{"compound": "SiTe4V2", "space_group": "P2_1/c", "method": "r2SCAN+rVV10", "first-neighbor distance r(Si–Te) [Å]": 2.65, "first-neighbor distance r(V–Si) [Å]": 2.68}
{"compound": "Cl12Cs4MnSb", "space_group": "P4/mmm", "method": "r2SCAN+U+rVV10", "first-neighbor distance r(Mn–Cl) [Å]": 2.31, "first-neighbor distance r(Sb–Cl) [Å]": 2.39, "first-neighbor distance r(Cs–Cl) [Å]": 3.44}
{"compound": "Cr2MnGa", "space_group": "Imm2", "method": "r2SCAN meta-GGA", "smallest chromium–chromium separation d_min [Å]": 2.59, "first-neighbor distance r(Cr–Mn) [Å]": 2.60, "first-neighbor distance r(Cr–Ga) [Å]": 2.64}
{"compound": "Cl4K6Te", "space_group": "Cmcm", "method": "r2SCAN+rVV10", "first-neighbor distance r(K–Cl) [Å]": 3.04, "first-neighbor distance r(K–Te) [Å]": 3.35}
{"compound": "B2Mg2Rh5Zn", "space_group": "P4/mbm", "method": "r2SCAN meta-GGA", "first-neighbor distance r(Rh–B) [Å]": 2.13, "first-neighbor distance r(Rh–Zn) [Å]": 2.57, "first-neighbor distance r(Mg–B) [Å]": 2.59}
{"compound": "C2OSc6", "space_group": "Pnnm", "method": "r2SCAN meta-GGA", "first-neighbor distance r(Sc–O) [Å]": 2.26, "first-neighbor distance r(Sc–C) [Å]": 2.28}
{"compound": "Fr2CuBrCl3", "space_group": "I4mm", "method": "r2SCAN+rVV10", "first-neighbor distance r(Cu–Cl) [Å]": 2.30, "first-neighbor distance r(Cu–Br) [Å]": 2.46, "first-neighbor distance r(Fr–Cl) [Å]": 3.49}
{"compound": "NbNiRu", "space_group": "Amm2", "method": "r2SCAN meta-GGA", "first-neighbor distance r(Nb–Ru) [Å]": 2.56, "first-neighbor distance r(Nb–Ni) [Å]": 2.60}
{"compound": "BaF4", "space_group": "R-3m", "method": "r2SCAN meta-GGA", "smallest fluorine–fluorine separation d_min [Å]": 1.60, "first-neighbor distance r(Ba–F) [Å]": 2.68}
{"compound": "C12H7ClFN3", "space_group": "P-1", "method": "r2SCAN+rVV10", "first-neighbor distance r(C–H) [Å]": 1.08, "first-neighbor distance r(C–N) [Å]": 1.31, "smallest nitrogen–nitrogen separation d_min [Å]": 1.34, "first-neighbor distance r(C–F) [Å]": 1.35, "smallest carbon–carbon separation d_min [Å]": 1.37, "first-neighbor distance r(C–Cl) [Å]": 1.73}
{"compound": "Mg2CuGa8", "space_group": "P4/mmm", "method": "r2SCAN meta-GGA", "first-neighbor distance r(Cu–Ga) [Å]": 2.52, "smallest gallium–gallium separation d_min [Å]": 2.80, "first-neighbor distance r(Mg–Ga) [Å]": 2.90}
{"compound": "La3NbPd12", "space_group": "P4/mmm", "method": "r2SCAN meta-GGA", "first-neighbor distance r(Nb–Pd) [Å]": 2.74, "smallest palladium–palladium separation d_min [Å]": 2.74, "first-neighbor distance r(La–Pd) [Å]": 2.92}
{"compound": "Cs3SrPu2Cl9", "space_group": "P-3m1", "method": "r2SCAN+rVV10", "first-neighbor distance r(Pu–Cl) [Å]": 2.79, "first-neighbor distance r(Sr–Cl) [Å]": 2.81, "first-neighbor distance r(Cs–Cl) [Å]": 3.92}
{"compound": "CrF2MgO8P2V", "space_group": "P-1", "method": "r2SCAN+U", "first-neighbor distance r(P–O) [Å]": 1.51, "first-neighbor distance r(Cr–F) [Å]": 1.96, "first-neighbor distance r(V–O) [Å]": 1.96, "first-neighbor distance r(Mg–O) [Å]": 2.02}
{"compound": "wurtz-stannite copper cadmium tin sulphide", "method": "r2SCAN meta-GGA", "first-neighbor distance r(Cu–S) [Å]": 2.30, "first-neighbor distance r(Sn–S) [Å]": 2.43, "first-neighbor distance r(Cd–S) [Å]": 2.55}
{"compound": "Li4MnO6W", "space_group": "C2", "method": "r2SCAN+U", "first-neighbor distance r(W–O) [Å]": 1.92, "first-neighbor distance r(Li–O) [Å]": 2.04, "first-neighbor distance r(Mn–O) [Å]": 2.13}